Relaxed structures from a DFT study of these cases:
- triangular 6-atom Rh islands on the (111) surface of Rh (Fm-3m); unreconstructed, one layer high on the crystal's own sites, 6×6 cell, one bounded by A steps (square microfacets) and one by B steps (triangular microfacets)
- a triangular 6-atom Rh island on the (111) surface of Rh (Fm-3m); unreconstructed, one layer high on the crystal's own sites, 6×6 cell

They can include metastable forms, forms that only their symmetry keeps from distorting, and reference structures, such as a clean host or a free molecule. Many lattices were held, and may come from another functional.

A slab (4 Rh atoms), relaxed in PBEsol with the first 2 atoms held:
4
Lattice="2.6686 0 0 1.3343 2.3111 0 0 0 20.5" pbc="T T F"
Rh 0 0 5.482
Rh 1.334 0.77 7.661
Rh 2.669 1.541 9.801
Rh 0 0 11.945

A slab (150 Rh atoms), relaxed in PBEsol with the first 72 atoms held:
150
Lattice="16.0117 0 0 8.0059 13.8666 0 0 0 20.5" pbc="T T F"
Rh 0 0 5.482
Rh 2.669 0 5.482
Rh 5.337 0 5.482
Rh 8.006 0 5.482
Rh 10.674 0 5.482
Rh 13.343 0 5.482
Rh 1.334 2.311 5.482
Rh 4.003 2.311 5.482
Rh 6.672 2.311 5.482
Rh 9.34 2.311 5.482
Rh 12.009 2.311 5.482
Rh 14.677 2.311 5.482
Rh 2.669 4.622 5.482
Rh 5.337 4.622 5.482
Rh 8.006 4.622 5.482
Rh 10.674 4.622 5.482
Rh 13.343 4.622 5.482
Rh 16.012 4.622 5.482
Rh 4.003 6.933 5.482
Rh 6.672 6.933 5.482
Rh 9.34 6.933 5.482
Rh 12.009 6.933 5.482
Rh 14.677 6.933 5.482
Rh 17.346 6.933 5.482
Rh 5.337 9.244 5.482
Rh 8.006 9.244 5.482
Rh 10.674 9.244 5.482
Rh 13.343 9.244 5.482
Rh 16.012 9.244 5.482
Rh 18.68 9.244 5.482
Rh 6.672 11.555 5.482
Rh 9.34 11.555 5.482
Rh 12.009 11.555 5.482
Rh 14.677 11.555 5.482
Rh 17.346 11.555 5.482
Rh 20.015 11.555 5.482
Rh 1.334 0.77 7.661
Rh 4.003 0.77 7.661
Rh 6.672 0.77 7.661
Rh 9.34 0.77 7.661
Rh 12.009 0.77 7.661
Rh 14.677 0.77 7.661
Rh 2.669 3.081 7.661
Rh 5.337 3.081 7.661
Rh 8.006 3.081 7.661
Rh 10.674 3.081 7.661
Rh 13.343 3.081 7.661
Rh 16.012 3.081 7.661
Rh 4.003 5.393 7.661
Rh 6.672 5.393 7.661
Rh 9.34 5.393 7.661
Rh 12.009 5.393 7.661
Rh 14.677 5.393 7.661
Rh 17.346 5.393 7.661
Rh 5.337 7.704 7.661
Rh 8.006 7.704 7.661
Rh 10.674 7.704 7.661
Rh 13.343 7.704 7.661
Rh 16.012 7.704 7.661
Rh 18.68 7.704 7.661
Rh 6.672 10.015 7.661
Rh 9.34 10.015 7.661
Rh 12.009 10.015 7.661
Rh 14.677 10.015 7.661
Rh 17.346 10.015 7.661
Rh 20.015 10.015 7.661
Rh 8.006 12.326 7.661
Rh 10.674 12.326 7.661
Rh 13.343 12.326 7.661
Rh 16.012 12.326 7.661
Rh 18.68 12.326 7.661
Rh 21.349 12.326 7.661
Rh 2.666 1.539 9.817
Rh 5.334 1.542 9.805
Rh 8.009 1.542 9.805
Rh 10.678 1.539 9.817
Rh 13.346 1.543 9.806
Rh 16.009 1.543 9.806
Rh 4.003 3.848 9.805
Rh 9.34 3.848 9.805
Rh 12.007 3.838 9.814
Rh 14.677 3.846 9.806
Rh 17.348 3.838 9.814
Rh 6.672 3.852 9.801
Rh 5.34 6.165 9.805
Rh 8.003 6.165 9.805
Rh 10.672 6.162 9.805
Rh 13.342 6.158 9.801
Rh 16.013 6.158 9.801
Rh 18.683 6.162 9.805
Rh 6.672 8.478 9.817
Rh 9.327 8.479 9.814
Rh 12.004 8.476 9.801
Rh 14.677 8.474 9.8
Rh 17.351 8.476 9.801
Rh 20.028 8.479 9.814
Rh 8.009 10.786 9.806
Rh 10.669 10.788 9.806
Rh 13.339 10.789 9.801
Rh 16.016 10.789 9.801
Rh 18.685 10.788 9.806
Rh 21.345 10.786 9.806
Rh 9.341 13.093 9.806
Rh 11.998 13.105 9.814
Rh 14.677 13.099 9.805
Rh 17.357 13.105 9.814
Rh 20.014 13.093 9.806
Rh 22.683 13.096 9.81
Rh 0.028 0.016 11.909
Rh 5.337 0.002 11.946
Rh 8.006 0.002 11.946
Rh 13.315 0.016 11.909
Rh 6.672 2.31 11.944
Rh 2.67 4.622 11.946
Rh 5.337 4.623 11.944
Rh 8.007 4.623 11.944
Rh 10.673 4.622 11.946
Rh 13.34 4.624 11.944
Rh 16.015 4.624 11.944
Rh 4.004 6.932 11.946
Rh 9.339 6.932 11.946
Rh 12.013 6.936 11.941
Rh 14.677 6.936 11.944
Rh 17.342 6.936 11.941
Rh 10.675 9.241 11.944
Rh 13.346 9.243 11.944
Rh 16.009 9.243 11.944
Rh 18.68 9.241 11.944
Rh 6.672 11.523 11.909
Rh 12.012 11.557 11.944
Rh 14.677 11.551 11.941
Rh 17.343 11.557 11.944
Rh 4.016 2.319 11.963
Rh 9.327 2.319 11.963
Rh 12.005 2.332 12.014
Rh 17.35 2.332 12.014
Rh 14.677 2.358 12.005
Rh 6.672 6.918 11.963
Rh 8.022 9.231 12.014
Rh 21.333 9.231 12.014
Rh 9.381 11.532 12.005
Rh 19.974 11.532 12.005
Rh 10.694 13.86 12.014
Rh 18.661 13.86 12.014
Rh 1.227 0.708 14.015
Rh 12.116 0.708 14.015
Rh 14.677 0.74 13.986
Rh 6.672 10.139 14.015
Rh 7.98 12.341 13.986
Rh 21.375 12.341 13.986

A slab (150 Rh atoms), relaxed in PBEsol with the first 72 atoms held:
150
Lattice="16.0117 0 0 8.0059 13.8666 0 0 0 20.5" pbc="T T F"
Rh 0 0 5.482
Rh 2.669 0 5.482
Rh 5.337 0 5.482
Rh 8.006 0 5.482
Rh 10.674 0 5.482
Rh 13.343 0 5.482
Rh 1.334 2.311 5.482
Rh 4.003 2.311 5.482
Rh 6.672 2.311 5.482
Rh 9.34 2.311 5.482
Rh 12.009 2.311 5.482
Rh 14.677 2.311 5.482
Rh 2.669 4.622 5.482
Rh 5.337 4.622 5.482
Rh 8.006 4.622 5.482
Rh 10.674 4.622 5.482
Rh 13.343 4.622 5.482
Rh 16.012 4.622 5.482
Rh 4.003 6.933 5.482
Rh 6.672 6.933 5.482
Rh 9.34 6.933 5.482
Rh 12.009 6.933 5.482
Rh 14.677 6.933 5.482
Rh 17.346 6.933 5.482
Rh 5.337 9.244 5.482
Rh 8.006 9.244 5.482
Rh 10.674 9.244 5.482
Rh 13.343 9.244 5.482
Rh 16.012 9.244 5.482
Rh 18.68 9.244 5.482
Rh 6.672 11.555 5.482
Rh 9.34 11.555 5.482
Rh 12.009 11.555 5.482
Rh 14.677 11.555 5.482
Rh 17.346 11.555 5.482
Rh 20.015 11.555 5.482
Rh 1.334 0.77 7.661
Rh 4.003 0.77 7.661
Rh 6.672 0.77 7.661
Rh 9.34 0.77 7.661
Rh 12.009 0.77 7.661
Rh 14.677 0.77 7.661
Rh 2.669 3.081 7.661
Rh 5.337 3.081 7.661
Rh 8.006 3.081 7.661
Rh 10.674 3.081 7.661
Rh 13.343 3.081 7.661
Rh 16.012 3.081 7.661
Rh 4.003 5.393 7.661
Rh 6.672 5.393 7.661
Rh 9.34 5.393 7.661
Rh 12.009 5.393 7.661
Rh 14.677 5.393 7.661
Rh 17.346 5.393 7.661
Rh 5.337 7.704 7.661
Rh 8.006 7.704 7.661
Rh 10.674 7.704 7.661
Rh 13.343 7.704 7.661
Rh 16.012 7.704 7.661
Rh 18.68 7.704 7.661
Rh 6.672 10.015 7.661
Rh 9.34 10.015 7.661
Rh 12.009 10.015 7.661
Rh 14.677 10.015 7.661
Rh 17.346 10.015 7.661
Rh 20.015 10.015 7.661
Rh 8.006 12.326 7.661
Rh 10.674 12.326 7.661
Rh 13.343 12.326 7.661
Rh 16.012 12.326 7.661
Rh 18.68 12.326 7.661
Rh 21.349 12.326 7.661
Rh 2.673 1.543 9.819
Rh 5.333 1.543 9.819
Rh 7.998 1.546 9.805
Rh 10.671 1.542 9.802
Rh 13.346 1.542 9.802
Rh 16.02 1.546 9.805
Rh 4.003 3.847 9.819
Rh 6.664 3.847 9.825
Rh 17.354 3.847 9.825
Rh 9.337 3.851 9.804
Rh 12.009 3.851 9.803
Rh 14.681 3.851 9.804
Rh 5.338 6.153 9.805
Rh 8.003 6.161 9.804
Rh 10.673 6.162 9.798
Rh 13.345 6.162 9.798
Rh 16.014 6.161 9.804
Rh 18.68 6.153 9.805
Rh 6.671 8.471 9.802
Rh 9.34 8.474 9.803
Rh 12.009 8.476 9.798
Rh 14.678 8.474 9.803
Rh 17.347 8.471 9.802
Rh 20.015 8.462 9.811
Rh 8.008 10.787 9.802
Rh 10.675 10.788 9.804
Rh 13.343 10.788 9.804
Rh 16.009 10.787 9.802
Rh 18.68 10.785 9.805
Rh 21.349 10.785 9.805
Rh 9.349 13.101 9.805
Rh 12.009 13.105 9.825
Rh 14.669 13.101 9.805
Rh 17.335 13.102 9.811
Rh 20.015 13.096 9.805
Rh 22.694 13.102 9.811
Rh 4.003 2.311 11.946
Rh 12.009 2.311 11.947
Rh 10.676 4.627 11.943
Rh 13.341 4.627 11.943
Rh 9.346 6.932 11.943
Rh 12.009 6.933 11.937
Rh 14.672 6.932 11.943
Rh 8.006 9.244 11.947
Rh 10.678 9.24 11.943
Rh 13.34 9.24 11.943
Rh 16.012 9.244 11.947
Rh 18.682 9.245 11.946
Rh 21.348 9.245 11.946
Rh 17.347 11.556 11.946
Rh 20.015 11.555 11.946
Rh 22.682 11.556 11.946
Rh 18.68 13.865 11.946
Rh 21.349 13.865 11.946
Rh -0.001 -0.001 11.995
Rh 8.007 -0.001 11.995
Rh 6.739 2.336 11.991
Rh 9.364 2.309 11.955
Rh 14.653 2.309 11.955
Rh 17.279 2.336 11.991
Rh 8.022 4.631 11.955
Rh 15.996 4.631 11.955
Rh 5.393 4.668 11.991
Rh 18.625 4.668 11.991
Rh 4.003 6.934 11.995
Rh 6.682 6.955 11.955
Rh 17.336 6.955 11.955
Rh 9.326 11.536 11.955
Rh 12.009 11.537 11.955
Rh 14.691 11.536 11.955
Rh 10.663 13.796 11.991
Rh 13.355 13.796 11.991
Rh 1.472 0.85 14.014
Rh 4.003 0.796 14.014
Rh 6.534 0.85 14.014
Rh 2.691 3.069 14.014
Rh 5.315 3.069 14.014
Rh 4.003 5.234 14.014
